Calculated properties

Task: estimate the r2SCAN+rVV10 result for ordered Sr0.75Ca0.25Se (P4/mmm, tetragonal).
Answer: bandgap pressure coefficient αP -46.1 meV/GPa, calculated volumetric deformation potential of the energy gap 2.22 eV, calculated volume deformation potential of the minimum direct band gap 2.22 eV and K 48.1 GPa

Q: What does r2SCAN+U+rVV10 give for CsYCrCl6 (C2, monoclinic)?
A: The enthalpy of formation is -2.13 eV/atom.